Calculated properties

PBEsol gives the point defect Ca_Mg in Mg2YPt9 (space group P4/mmm) (substituted fraction x = 1/4) a substitutional energy of 0.1 eV.
PBEsol predicts that the point defect Ta_Zr in Mg2ScZrAu2Ag2 (space group P-4m2) (substituted fraction x = 1/4) has a substitutional energy of 1.5 eV.
HSE06 predicts that the point defect Mg_Co (site 1 of 2) in Ca3Co2O6 (space group R-3c) (substituted fraction x = 1/8) (remark: doubtful: it includes the strain energy of another functional's geometry) has a substitutional energy of -1.6 eV.
AM05 predicts that the point defect Mo_Ni in δ-Al3Ni2 (substituted fraction x = 1/12) (remark: doubtful: it includes the strain energy of another functional's geometry) has a substitutional energy of 3.1 eV.
PET-OMat-S (machine-learned potential) predicts that the point defect Nb_Sc in CaScPt2Ga2 (space group P-3m1) (substituted fraction x = 1/6) has a substitutional energy of 1.5 eV.
r2SCAN predicts that the point defect Mn_V (14-fold site) in V8W (space group I4/mmm) (substituted fraction x = 1/24) has a substitutional energy of -0.2 eV.
MACE-MPA-0 (machine-learned potential) predicts that the point defect Pd_Cu in SrAgCu (space group I-4m2) (substituted fraction x = 1/10) has a substitutional energy of -0.8 eV.
PBEsol gives the point defect Te_Cl in PbCO2Cl (space group C2/m) (substituted fraction x = 1/8) a substitutional energy of 3.0 eV.
r2SCAN+rVV10 gives the point defect Pt_Ni in Ni3N (space group P6322) (substituted fraction x = 1/18) (remark: doubtful: it includes the strain energy of another functional's geometry) a substitutional energy of 1.0 eV.
r2SCAN+D3(BJ)-ATM gives the point defect S_I (next to 1 Li and 2 Sc) in LiScI4 (space group C2/m) (substituted fraction x = 1/24) a substitutional energy of 1.3 eV.
r2SCAN predicts that the point defect Br_Te in Zr3Te2 (space group I4/mmm) (substituted fraction x = 1/10) (remark: doubtful: it includes the strain energy of another functional's geometry) has a substitutional energy of 0.0 eV.
PBEsol predicts that the point defect Y_Ca in CaB2C2 (space group I4/mcm) (substituted fraction x = 1/8) has a substitutional energy of -0.9 eV.
r2SCAN predicts that the point defect Re_In (site 2 of 2) in epsilon-InSe (substituted fraction x = 1/16) (remark: doubtful: it includes the strain energy of another functional's geometry) has a substitutional energy of 4.0 eV.
r2SCAN+rVV10 gives a vanadium dopant on a cobalt site in B20 CoSi (space group P213) (substituted fraction x = 1/16) a substitutional energy of 1.2 eV.
PBEsol predicts that the point defect N_As in Ga4PAs2Sb (space group P-4m2) (substituted fraction x = 1/8) has a substitutional energy of 1.0 eV.
HSE06 gives the point defect Zn_Ag (next to 8 Ag and 4 Au) in AuAg2 (space group Fddd) (substituted fraction x = 1/16) a substitutional energy of -0.3 eV.